First-principles data

| compound | space group | functional | result | observed |
|---|---|---|---|---|
| CaAg₂ | Imma, orthorhombic | r2SCAN meta-GGA | orientation-averaged linear CTE (100 K) 14.3 ×10⁻⁶ K⁻¹; orientation-averaged linear CTE (200 K) 17.3 ×10⁻⁶ K⁻¹; orientation-averaged linear CTE (300 K) 18.0 ×10⁻⁶ K⁻¹; orientation-averaged linear CTE (400 K) 18.3 ×10⁻⁶ K⁻¹; orientation-averaged linear CTE (500 K) 18.4 ×10⁻⁶ K⁻¹; orientation-averaged linear CTE (700 K) 18.6 ×10⁻⁶ K⁻¹ | - |
| Ni3P | I-4 | r2SCAN meta-GGA | orientation-averaged linear CTE (100 K) 6.5 ×10⁻⁶ K⁻¹; orientation-averaged linear CTE (200 K) 10.5 ×10⁻⁶ K⁻¹; orientation-averaged linear CTE (300 K) 11.8 ×10⁻⁶ K⁻¹; orientation-averaged linear CTE (400 K) 12.4 ×10⁻⁶ K⁻¹; orientation-averaged linear CTE (500 K) 12.7 ×10⁻⁶ K⁻¹; orientation-averaged linear CTE (700 K) 13.0 ×10⁻⁶ K⁻¹ | linear thermal expansion coefficient = 12.65 10⁻⁶/K (300 to 1073 K) |
| gamma-InSe | R3m, rhombohedral | r2SCAN+rVV10 | orientation-averaged linear CTE (100 K) 7.6 ×10⁻⁶ K⁻¹; orientation-averaged linear CTE (200 K) 9.6 ×10⁻⁶ K⁻¹; orientation-averaged linear CTE (300 K) 10.1 ×10⁻⁶ K⁻¹; orientation-averaged linear CTE (400 K) 10.3 ×10⁻⁶ K⁻¹; orientation-averaged linear CTE (500 K) 10.4 ×10⁻⁶ K⁻¹; orientation-averaged linear CTE (700 K) 10.4 ×10⁻⁶ K⁻¹ | InSe (phase not stated): linear thermal expansion coefficient = 12.4 10⁻⁶/K (along c, 300 K) |
| L12 VPt₃ | - | r2SCAN meta-GGA | orientation-averaged linear CTE (1000 K) 9.2 ×10⁻⁶ K⁻¹; orientation-averaged linear CTE (1300 K) 9.2 ×10⁻⁶ K⁻¹ | - |